Calculated properties

Crystal  Symmetry  Case  Theory  Remark  Result
vanadium trifluoride oxide  -  neutral O vacancy (Vac<sub>O</sub>) in a sheet, cell size N<sub>atoms</sub> = 40  HSE06  doubtful  ionization potential 8.1 eV
Ba6PtNi  P-31c  -  PET-OMat-S (machine-learned potential)  -  bulk modulus 13 GPa
C<sub>5</sub>Nb<sub>9</sub>Ta  P3m1  B on the C site (B<sub>C</sub>) (site 2 of 5), with 20% boron  MGGAC  -  density of states within about 0.4 eV of the Fermi level 0.426 states/eV per atom
N<sub>2</sub>SiTi<sub>4</sub>  Cmcm  -  HSEsol  -  density of states within about 0.4 eV of the Fermi level 0.385 states/eV per atom
Sr2Au3Ag  Cm  -  r2SCAN  -  volume 25 Å³ per atom
CsGaP (100)  Immm  thickness t = 3.8 Å  HSE06  -  theoretical smallest direct gap 2.215 eV
AuCaLaPd  -  (110) film, ~10 Å thick, outermost Au replaced by Ni  PBEsol  -  work function 2.7 eV
Se<sub>5</sub>SiY<sub>5</sub> (010)  C2/m  thickness t = 8.5 Å  PET-MAD-S 1.6 (machine-learned potential)  -  surface energy 0.6 J/m²
MgMoTi<sub>2</sub> (110)  P4/mmm  thickness t = 11.4 Å  WC  -  density of states within about 0.2 eV of the Fermi level 1.256 states/eV per atom
Ir<sub>5</sub>V (100)  Cmmm  thickness t = 3.8 Å  vdW-DF-C09  -  work function 5.0 eV
titanium(II) telluride (010)  Pnma  thickness t = 11.0 Å  LDA  -  surface energy 1.2 J/m²
Mo<sub>5</sub>NbW<sub>4</sub>  P4/mmm  -  r2SCAN  -  density of states within about 0.4 eV of the Fermi level 0.490 states/eV per atom
Co<sub>2</sub>Ti<sub>2</sub>Y  I4/mmm  Ni on the Co site (Ni<sub>Co</sub>), substitution level 1/10  r2SCAN  -  lattice constant a 4.150 Å; lattice constant c 9.739 Å; mean distance from the doped site to its 5 nearest neighbours 2.446 Å; change in volume per atom 0.219 %
AlC<sub>2</sub>W  P3m1  neutral C-on-Al antisite defect (C<sub>Al</sub>), cell size N<sub>atoms</sub> = 36  r2SCAN  -  density of states within about 0.4 eV of the Fermi level 0.289 states/eV per atom
GeSb<sub>4</sub>Zn<sub>3</sub>  I-42m  neutral Sb-on-Zn antisite defect (Sb<sub>Zn</sub>) (site 1 of 2), 32-atom supercell, elemental reference states  r2SCAN  -  formation energy -0.2 eV
CoGa<sub>2</sub>Zr  Cmcm  -  LDA  doubtful: it includes the strain energy of another functional's geometry  formation energy -0.6 eV per atom